[RPBE on r2SCAN+rVV10 geometries] one Mo atom on free-standing pristine monolayer 1H-MoS2 (remark: not checked against measurements; the saddle is unconfirmed; assumes that the spin changes freely; a lower state that displaces an atom of the sheet isn't counted): permeation barrier across the sheet, referenced to the lowest-energy site = 2.82 eV
[HSE06 ΔSCF on r2SCAN+rVV10 geometries] α-cristobalite SiO₂ (101) with silanol number αOH = 4.9 nm⁻² (single silanols), surface O atom (bonded to Si, and to Si of the adsorbate; 0.1 Å above the adsorbate-free surface's top heavy atom) beside the adsorbed product of the step O-SiMe2(NMe2)* + H2O → O-SiMe2(OH)* + HNMe2 (earlier: SiMe2(NMe2)2 binds at O-H and loses NMe2 as HNMe2), surface concentration Γ = 0.61 nm⁻² (remark: its lab check passed, but had no case like this; the product may have lower forms): EB(O 1s) (adsorbate-free surface E_vac = 0, calibrated to one experimental line) = 537.58 eV, XPS chemical shift of O 1s from the substrate component = -0.38 eV
[harmonic transition-state theory on rev-vdW-DF2] the reaction CH3C(CH3)O* → CH3C(CH2)O* + H* on Ru(0001) (remark: this method missed its lab check on barriers): log10 of the rate constant of the forward reaction in s⁻¹ at 200 °C = 10.6, log10 of the rate constant of the forward reaction in s⁻¹ at 300 °C = 11.0, log10 of the rate constant of the forward reaction in s⁻¹ at 400 °C = 11.3, lg(k_rev/s⁻¹) at 300 °C, site-normalised, unit coverages = 4.8, log10 of the reactive sticking coefficient at 300 °C = 0.0
[PBE0-D3(BJ)//ωB97X-D3(BJ)] the gas-phase dissociative ionization e⁻ + CrCl2 → CrCl + Cl⁺ + 2 e⁻ (remark: not checked against measurements): thermodynamic threshold (T = 0 K) = 16.72 eV
[optB88-vdW//rev-vdW-DF2] reaction Si2Cl6* → 2 SiCl3* on Si-terminated C49-TiSi2(021) (axes a < c < b) (remark: not checked against measurements): ΔE of reaction with adsorbates at infinite separation = -1.15 eV
[RPBE + harmonic transition-state theory on rescaled rev-vdW-DF2 geometries and vibrations] near-surface F diffusion into the Si-terminated (112) slab of tetragonal MoSi₂, F coverage 1.2 atoms/nm², from the most stable surface site to the most stable subsurface site up to 2.15 Å deep (remark: not checked against measurements; the saddle leads to a state with a displaced host atom): rate constant at 200 °C expressed as log₁₀(k/s⁻¹) = -42.5, rate constant at 300 °C expressed as log₁₀(k/s⁻¹) = -32.9, rate constant at 400 °C expressed as log₁₀(k/s⁻¹) = -26.2
[RPBE on rescaled rev-vdW-DF2 geometries] substitutional Ti at the Cu site 1.0 Å below the Al-terminated θ-CuAl₂(001) surface (remark: the same calculation in rev-vdW-DF2 missed its lab check on pure metals): energy to replace one copper atom with titanium using the elemental solids as reservoirs = 0.61 eV, E_seg (vs. equivalent site 3.5 Å deep, negative when this site is preferred) = -0.59 eV
[TASK on r2SCAN geometries] C2/m β-Ga₂O₃ with 2.5% Nb substitution on the Ga sublattice (9.5×10²⁰ dopants/cm³), neutral impurity under periodic boundary conditions, site surrounded by 6 O, site-symmetry group m (Cs), cell held at the undoped r2SCAN lattice, without spin-orbit coupling (remark: not checked against measurements; its carriers are neither clearly free nor bound): mean energy of the second-lowest majority-spin Nb d level in the conduction band (above the valence band edge) = 5.19 eV, bottom of the second-lowest majority-spin Nb d level in the conduction band (above the valence band edge) = 5.18 eV, top of the second-lowest majority-spin Nb d level in the conduction band (above the valence band edge) = 5.20 eV, filling of the second-lowest majority-spin Nb d level in the conduction band = 0.0 %, share on Nb of the second-lowest majority-spin Nb d level in the conduction band = 77 %
[rev-vdW-DF2] Ru(PF₃)₄ adsorbed at the Ru/Si-terminated (110) face of CsCl-type RuSi: sum of net atomic Bader charges over the adsorbate = -0.54 e, ΔΦ upon adsorption (1 adsorbate per 1.7 nm²) = 0.42 eV, ω_max of the adsorbate (harmonic) = 871 cm⁻¹
[r2SCAN+rVV10 on rescaled PBEsol geometries] platinum in Fm3̄m, cubic, silver as a solute on the (111) face, unreconstructed vicinal (332) surface, close-packed B-type steps (triangular microfacet), terrace width 12.8 Å, one Ag per 8.3 Å of step length, relative to Ag substituting for a surface Pt atom at the terrace center (remark: not checked against measurements): relative energy of the solute on a step-edge Pt lattice site = -0.27 eV, substitutional site energy at a surface-layer Pt position at the step bottom = 0.20 eV, site energy as a step-attached adatom (extra Pt atom referenced to the bulk) = -0.19 eV, terrace adatom site energy E_site (bulk reference for the extra host Pt atom) = 0.32 eV
[rev-vdW-DF2] H₂O adsorbed on δ-Ni₂Si(100) (b < a < c setting) with Ni termination: ΔE_ZPE upon adsorption = 0.08 eV, sum of net atomic Bader charges over the adsorbate = 0.06 e, ΔΦ upon adsorption (1 adsorbate per 1.05 nm²) = -0.64 eV, ω_max of the adsorbate (harmonic) = 3696 cm⁻¹
[r2SCAN+rVV10] Sr-doped monoclinic HfO₂ (P21/c) with Sr on 6.25% of cation sites and charge-compensating vacancies on 3.12% of O sites, epitaxial constraint: polar phase (111), biaxial strain +2%, orientation of lowest energy for this phase, 1 SQS, Hf₃₀Sr₂O₆₂: ρ = 9.981 g/cm³, effective frequency of the polar lattice vibrations = 321 cm⁻¹